transition-state theory with Eckart tunneling on CCSD(T)//ωB97X-D3(BJ) gives gas-phase ligand exchange between BBr3 and SiH2Cl2 to form BBr2Cl and SiH2BrCl (remark: not checked against measurements; its basis overbinds saddles with such heavy atoms, so the barrier is probably too low) a log₁₀ of the second-order rate constant (cm³ molecule⁻¹ s⁻¹) in the infinite-pressure limit at 100 °C of -31.0, a log₁₀ of the second-order rate constant (cm³ molecule⁻¹ s⁻¹) in the infinite-pressure limit at 200 °C of -27.6, a log₁₀ of the second-order rate constant (cm³ molecule⁻¹ s⁻¹) in the infinite-pressure limit at 300 °C of -25.3 and a log₁₀ of the second-order rate constant (cm³ molecule⁻¹ s⁻¹) in the infinite-pressure limit at 400 °C of -23.7.
r2SCAN gives an additional rhodium atom in the amorphous HfO2 matrix (net charge 0, mean of per-cell minimum-energy sites) (remark: a learned potential made the glass) a Bader charge on the Rh atom of 0.17 e and a total magnetic moment of 1 μB.
r2SCAN-D4//ωB97X-D3(BJ) predicts that the gas-phase ion-pair formation e⁻ + SnH3Ph → SnH2Ph⁺ + H⁻ + e⁻ (remark: not checked against measurements) has a reaction threshold energy from thermochemistry at 0 K of 9.18 eV.
r2SCAN+rVV10 predicts that an SnS-type monolayer of GeS at the transition state of uniform polarization reversal (doped by two symmetric gates, carriers at 300 K, atoms held fixed) (remark: not checked against measurements) has an electronic free energy relative to its polar form with 10×10¹³ holes per cm² of 560.21 meV per 4-atom cell, an electronic free energy relative to its polar form with 3×10¹³ holes per cm² of 585.57 meV per 4-atom cell, an electronic free energy relative to its polar form with 1×10¹³ holes per cm² of 593.32 meV per 4-atom cell, an electronic free energy relative to its polar form with no carriers of 597.32 meV per 4-atom cell, an electronic free energy relative to its polar form with 1×10¹³ electrons per cm² of 576.62 meV per 4-atom cell and an electronic free energy relative to its polar form with 3×10¹³ electrons per cm² of 537.68 meV per 4-atom cell.
r2SCAN-D4/SMD//B3LYP-D4 with no outer waters predicts that the aqueous conversion of [WF5(OH)] (octahedral, singlet) to [WF5(OH)(H2O)] (pentagonal bipyramidal, singlet) (stoichiometry completed with H₂O(l)) (remark: not checked against measurements) has a standard Gibbs energy change at 25 °C of 18.0 kJ mol⁻¹.
RPBE predicts that S substituting for Cu at the coincidence interface of Al-terminated θ-CuAl2(001) with Ti(0001) (one solute per 1.08 nm² of interface, lattice-matched at 3:15 surface cells with a 15° twist, mismatch strain of 0.1% and -3.6% taken up by Ti) (remark: not checked against measurements; an idealized interface, with no sites tried inside the Ti; the partner has distorted; the interface was relaxed in a higher electronic state; the solute relaxes over 1 Å off that site) has a min E_seg vs. substitutional solute in bulk CuAl2 (E_seg < 0: segregation favored) of -2.07 eV.
PBEsol predicts that Pd5GaP in P4/mmm, no. 123 (r2SCAN lattice parameters and atomic positions) (remark: the lattice has imaginary phonons at 295 K in one or more functionals) has a ballistic-limit conductance per cross-sectional area, current crossing the (001) plane of 0.240 ×10¹⁵ S/m², a ballistic-limit conductance per cross-sectional area, current crossing the (100) plane of 0.178 ×10¹⁵ S/m², a ballistic-limit conductance per cross-sectional area, current crossing the (110) plane of 0.185 ×10¹⁵ S/m², a ballistic-limit conductance per cross-sectional area, current crossing the (101) plane of 0.192 ×10¹⁵ S/m² and a ballistic-limit conductance per cross-sectional area, current crossing the (111) plane of 0.187 ×10¹⁵ S/m².
unimolecular rate theory on PBE0-D3(BJ) gives gaseous MoO2Cl (10 Pa in 100 Pa of N2) (remark: the same calculation in ωB97M-V missed its lab check on main-group rates) a decadic logarithm of the maximum total rate coefficient for single-step unimolecular decomposition in s⁻¹ at 100 °C of -47.7, a decadic logarithm of the maximum total rate coefficient for single-step unimolecular decomposition in s⁻¹ at 200 °C of -35.0, a decadic logarithm of the maximum total rate coefficient for single-step unimolecular decomposition in s⁻¹ at 300 °C of -26.7 and a decadic logarithm of the maximum total rate coefficient for single-step unimolecular decomposition in s⁻¹ at 400 °C of -21.0.
PBE0-D3(BJ)//ωB97X-D3(BJ) gives the gas-phase dissociative ionization e⁻ + n-C5H12 → CH3CH2CHCH2CH3 + H⁺ + 2 e⁻ (parent molecule: pentane) a reaction threshold energy from thermochemistry at 0 K of 17.62 eV.
r2SCAN-D4//ωB97X-D3(BJ) gives gaseous nPrSH (name: 1-propanethiol) (remark: this method's mean absolute error is over its lab check's limit) a vertical ionization potential of 8.99 eV.
ωB97M-V//PBE0-D3(BJ) gives the gas-phase reaction Sn(iBu)4 → SnH(iBu)3 + Me2C=CH2 (remark: not checked against measurements) an enthalpy change of the reaction at 298 K of 94.2 kJ mol⁻¹, a Gibbs free energy of reaction at 298 K and 1 bar of 39 kJ mol⁻¹, a Gibbs free energy of reaction at 500 K and 1 bar of -1 kJ mol⁻¹ and a Gibbs free energy of reaction at 700 K and 1 bar of -41 kJ mol⁻¹.
HSE06-D3(BJ)//r2SCAN+rVV10 with a ωB97M-V cluster correction predicts that the etch step (*Si)2(*SiH)Si(CH3) + H2O(g) → (*Si)2Si(CH3)(OH) + *SiH2 (H2O breaking the Si-Si dimer bond) on (2×1)-reconstructed Si(100) surface with each dimer atom capped by a single H (1.18 nm² surface cell) (remark: r2SCAN+rVV10 missed its lab check on barriers) has an E_act (adsorbed reactants → TS) of 1.60 eV, a TS energy relative to isolated reactants of 1.43 eV, an E_a,rev of 2.23 eV and an overall E_a (max. rise from any state to a later state) of 1.60 eV.
rev-vdW-DF2 predicts that H2O adsorbed on Al-terminated γ-TiAl(110) (remark: this method missed its lab check on binding energies) has a harmonic-oscillator adsorption free energy at 10 Pa, 200 °C of 0.49 eV, a harmonic-oscillator adsorption free energy at 10 Pa, 300 °C of 0.69 eV and a harmonic-oscillator adsorption free energy at 10 Pa, 400 °C of 0.89 eV.
rev-vdW-DF2 gives Cp adsorbed on Rh(111) precovered with 7.9 CO per nm² (surface cell area 1.01 nm²) (remark: this method missed its lab check on clean surfaces) an E_f (vs. CH4(g), H2(g)) of 3.95 eV and an E_ads − E_ads(clean surface), positive if weaker of 0.35 eV.
LAK on r2SCAN geometries gives an O atom (bonded to 3 Ga at 1.91 to 1.96 Å) in amorphous Ga2O3 (defect-free, quenched sample 4) (remark: such values missed their lab check; a learned potential made the glass) a ¹⁷O NMR quadrupolar coupling parameter C_Q of 4.64 MHz.
CCSD(T)//ωB97X-D3(BJ) predicts that gaseous AsHEt (name: ethylhydridoarsenic) has a first adiabatic ionization energy of 7.97 eV.
rev-vdW-DF2 gives the reaction Ru(dmpd)* + O* → Ru(CH3C(CH2)CC(CH2)CH3)* + OH* on Ru(10-11) (dmpd: 2,4-dimethylpentadienyl) a d(C–H) at the transition state for the bond being cleaved of 1.37 Å, a length of the forming H-O bond in the transition state of 1.33 Å, an absolute value of the transition-state imaginary frequency, frozen slab of 1452 cm-1, a net atomic Bader charges summed over the adsorbate in the transition state of -1.04 e and a zero-point energy correction to the forward activation energy of -0.19 eV.
HSE06-D3(BJ)//r2SCAN+rVV10 gives the reaction HfCl4 → HfCl3* + Cl* at a full inhibitor layer of 3-hexyne (bound by hexyne + H* → C6H11*; 2.5 per nm²) on amorphous HfO2 with 6.7 OH/nm² (1.19 nm² supercell) (remark: not checked against measurements; a lower path may exist; includes a rearrangement of the surface; one patch of a glass that a learned potential made; the top may be a constrained point on the way into the layer) an E_TS relative to the separated reactants of -0.12 eV and a ΔE_TS, inhibited minus uninhibited surface, each at its best site of 2.24 eV.
LAK gives π-phase Mg3FeAl9Si5 (r2SCAN lattice parameters and atomic positions) a product of bulk resistivity and electron mean free path for current along a, with constant mean free path of 30.5 ×10⁻¹⁶ Ω m², a resistivity–mean free path product for transport along c, constant-λ approximation of 31.8 ×10⁻¹⁶ Ω m² and a product of bulk resistivity and electron mean free path ρ_0λ (constant λ, conductivity averaged over directions) of 30.9 ×10⁻¹⁶ Ω m².
ωB97M-V/SMD//B3LYP-D4 gives TaO(OH)2–NHTaO(OH)2 in aqueous solution (reactant, before attack at the bond written as a dash) a Ta–N(leaving group) Wiberg bond index of 0.90, a net atomic charge of the tantalum centre from intrinsic atomic orbitals of 1.95 e, a q_IAO(leaving N) of -1.04 e, a HOMO eigenvalue of -10.154 eV and an energy of the lowest unoccupied molecular orbital (which may be diffuse) of 0.555 eV.
LDA on r2SCAN+rVV10 geometries predicts that a zero-bias MIM junction of FE Hf0.5Zr0.5O2(111) (Pca2_1) with Ru(0001) on both sides (6 cation planes thick, ordered alloy, hcp Ru strained to fit the film, abrupt single-domain model, polarization counted from cubic fluorite, with 1/2 N added for each outermost cation at its top interface, at the top electrode) (remark: the same calculation in r2SCAN+rVV10 missed its lab check; includes any change in the interface's bonding) has a ΔΦ_B for electrons (P away from electrode − P toward electrode) of -0.05 eV.
r2SCAN+rVV10//rev-vdW-DF2 predicts that the reaction H2O* → OH* + H* on Si-terminated PtSi(011) (axes b < a < c) (remark: not checked against measurements) has an energy change of the surface reaction, each species adsorbed on its own of -1.81 eV.
transition-state theory on HSE06-D3(BJ)//r2SCAN+rVV10 gives the reaction Mo(cht)(CO)3 → Mo(cht)(CO)2* + CO (Mo(cht)(CO)3 = tricarbonyl(cycloheptatriene)molybdenum) on β-Si3N4(0001) surface terminated with 6.0 OH nm⁻² and 6.0 NH nm⁻² (1.50 nm² surface unit cell, gas-phase pressure of 10 Pa) (remark: r2SCAN+rVV10 missed its lab check on sticking probabilities; a higher saddle may lie on the way; the slab has a lower form) a log₁₀ of the net reaction rate per surface site (s⁻¹) at 150 °C, side reactions ignored of -10.8, a log₁₀ of the net reaction rate per surface site (s⁻¹) at 250 °C, side reactions ignored of -9.0, a log₁₀ of the net reaction rate per surface site (s⁻¹) at 350 °C, side reactions ignored of -7.8 and a log₁₀ of the net reaction rate per surface site (s⁻¹) at 450 °C, side reactions ignored of -6.9.
scalar-relativistic LDA predicts that an isolated pair of neutral Li and Lu atoms (lowest electronic state found, classical scattering by the repulsive part of the potential, by centre-of-mass energy) (remark: not checked against measurements) has an elastic momentum-transfer cross section Q_m at 100 eV of 2.10 Å², an elastic momentum-transfer cross section Q_m at 300 eV of 1.11 Å², an elastic momentum-transfer cross section Q_m at 1000 eV of 0.501 Å² and an elastic momentum-transfer cross section Q_m at 3000 eV of 0.213 Å².
rev-vdW-DF2 predicts that the cobalt (0001) surface with adsorbed CH3O (surface cell area 0.85 nm²) (remark: not checked against measurements) has an E_f/adsorbate (mean) at 1.2 per nm², gas references CH4, H2O and H2 of 0.34 eV, an E_f/adsorbate (mean) at 2.4 per nm², gas references CH4, H2O and H2 of 0.41 eV, an E_f/adsorbate (mean) at 3.5 per nm², gas references CH4, H2O and H2 of 0.43 eV, an E_f/adsorbate (mean) at 4.7 per nm², gas references CH4, H2O and H2 of 0.48 eV, an E_f/adsorbate (mean) at 5.9 per nm², gas references CH4, H2O and H2 of 0.53 eV and an E_f/adsorbate (mean) at 7.1 per nm², gas references CH4, H2O and H2 of 0.57 eV.
ωB97M-V//ωB97X-D3(BJ) gives the gas-phase reaction HfCp2Cl2 + Si(OH)(CH3)(OSiH3)2 → Hf(OSi(CH3)(OSiH3)2)Cp2Cl + HCl (second reactant: a molecular model of a silanol beside a methyl; surface modeled: a low-k organosilicate) (remark: not checked against measurements; the saddle lies below the separated products) an enthalpy of the singlet transition state relative to the separated reactants at 298 K of -15.4 kJ mol⁻¹.
HSE06 predicts that V_O defect in amorphous In-Ga-Zn oxide, In/Ga/Zn = 10/1/1 (177-atom supercell, sample 4) (remark: a learned potential made the glass; not checked against measurements; a lower path may be missing) has an effective long-range hopping barrier with the deepest site as energy zero, charge +2 of 1.22 eV.
PBE0-D3(BJ)//ωB97X-D3(BJ) predicts that cleavage of the PbO–Cl bond in gas-phase PbOCl (remark: not checked against measurements) has a bond dissociation energy at 0 K of 2.12 eV.
transition-state theory on HSE06-D3(BJ)//r2SCAN+rVV10 gives MoCl5 adsorbed on a full inhibitor layer of (dimethylamino)trimethylsilane (bound by SiMe3(NMe2) + H* → SiC3H9* + C2H7N; 3.0 per nm²), less one molecule per cell, on monoclinic ZrO2(-111), hydroxylated (4.5 bridging OH per nm²) (1.33 nm² surface unit cell, gas-phase pressure of 10 Pa) (remark: not checked against measurements; with estimated vibrations) a log10 of the equilibrium fractional coverage by the intact molecule at 400 °C, ignoring reactions of 0.0.
r2SCAN+rVV10 predicts that a single Ag adatom on free-standing monolayer h-BN containing a B monovacancy with its 3 edge atoms substituted by O (initial adsorption site, periodic layer of 71 atoms per supercell) has a HOMO energy relative to the vacuum level on the atom's side of -4.08 eV and a lowest unoccupied molecular orbital (LUMO) energy with respect to the vacuum on the atom's side of the sheet of -2.75 eV.
r2SCAN gives an N vacancy near the interface of Al2O3 on Al0.25Ga0.75N(0001) (6.1 Å into the Al0.25Ga0.75N from interface 2, the N face, (000-1), of Al0.25Ga0.75N against Al2O3, at a site bonded to 1 Al + 3 Ga) (remark: one site in one model; the same calculation in HSE06 missed its lab check) a thermodynamic charge transition level ε(+3/+1) referenced to the Al0.25Ga0.75N valence band maximum of 0.02 eV and a thermodynamic charge transition level ε(+1/0) referenced to the Al0.25Ga0.75N valence band maximum of 2.67 eV.
r2SCAN predicts that the Ta interstitial in fluorite CaF2 (remark: the spin is unsure; a lower state may be missing) has a N_unpaired (q = -1) of 2.